DFT results

1. Rb2KInBr4 [P2/m], +1% uniaxial strain along [001]: sX-LDA calculated bandgap 3.43 eV
2. Mo6Sn2O [P-3m1]: r²SCAN calculated density 9.866 g/cm3, average nearest-neighbor distance 2.322 angstrom, lattice parameter a 5.743 angstrom, cell length c 4.885 angstrom, mean radius of the first coordination shell around the molybdenum site 2.165 angstrom
3. discandium carbide (Sc2C) [P-3m1, no. 164], +1% biaxial strain in the (0001) plane, other dimensions held: MS-PBEl electronic density of states near the Fermi level (within about 0.2 eV) 0.821 states/eV per atom, ⟨vF⟩ 2.140 10⁵ m/s, strain energy Es 2.396 meV/atom, average of the two in-plane principal stresses (tension taken as positive) 2.309 GPa
4. Cd2SrO3 [Immm, no. 71]: TASK direction-averaged hole mass mh (harmonic mean) 1.118 m_0